Simulation summary

| crystal | space group | case | method | remark | result | experiment |
|---|---|---|---|---|---|---|
| cubic spinel zinc orthosilicate | - | - | r2SCAN | - | direction-averaged optical dielectric constant 3.651; zero-frequency electronic refractive index (directional average) 1.911; extraordinary minus ordinary refractive index 0.000 | Zn2SiO4 (rhombohedral, R-3): size of the birefringence 0.02; Zn2SiO4 (willemite): refractive index 1.691 (natural mineral) |
| SnYCsCl$_{6}$ | No. 149 | - | r2SCAN | - | direction-averaged optical dielectric constant 2.726; zero-frequency electronic refractive index (directional average) 1.651; extraordinary minus ordinary refractive index -0.150 | - |
| RbCsAg4P2 | I-4m2 | - | PBEsol | doubtful | direction-averaged optical dielectric constant 8.619; zero-frequency electronic refractive index (directional average) 2.936 | - |
| Cd2AsP3 | C2 | - | PBEsol | doubtful | direction-averaged optical dielectric constant 12.68; directionally averaged lattice thermal conductivity κ$_{L}$ at 300 K 4.198 W/(m·K); isotopically pure lattice thermal conductivity κ$_{pure}$ at 300 K, averaged over x, y and z 4.246 W/(m·K); zero-frequency electronic refractive index (directional average) 3.561 | - |
| AuCuCs$_{2}$I$_{6}$ | No. 139 | - | PBEsol | doubtful | direction-averaged optical dielectric constant 11.44; zero-frequency electronic refractive index (directional average) 3.382 | - |
| zinc fluorozirconate | No. 148 | -0.8% uniaxial strain along [0001] | PBEsol | - | direction-averaged optical dielectric constant 2.233; zero-frequency electronic refractive index (directional average) 1.494; extraordinary minus ordinary refractive index -0.003 | - |
| zircon-type lutetium vanadate | No. 141 | +1% uniaxial strain along [110] | r2SCAN+D3(BJ) | - | direction-averaged optical dielectric constant 4.142; zero-frequency electronic refractive index (directional average) 2.035 | - |
| Rb$_{3}$Cs$_{3}$H$_{3}$BrCl$_{2}$ | No. 8 | - | r2SCAN | - | direction-averaged optical dielectric constant 2.515; zero-frequency electronic refractive index (directional average) 1.586 | - |
| Ca$_{5}$B$_{3}$O$_{9}$F | No. 8 | - | r2SCAN+D3(BJ) | - | direction-averaged optical dielectric constant 2.787; zero-frequency electronic refractive index (directional average) 1.669 | - |
| TaAg$_{7}$O$_{6}$ | No. 146 | - | r2SCAN+D3(BJ) | doubtful | direction-averaged optical dielectric constant 6.117; zero-frequency electronic refractive index (directional average) 2.473 | - |
| CsRbAu2H6 | I-4m2 | - | r2SCAN | - | direction-averaged optical dielectric constant 4.162; zero-frequency electronic refractive index (directional average) 2.040; extraordinary minus ordinary refractive index -0.132 | - |
| Sr$_{5}$BaSe$_{2}$Te$_{4}$ | No. 12 | - | r2SCAN | - | direction-averaged optical dielectric constant 5.168; zero-frequency electronic refractive index (directional average) 2.273 | - |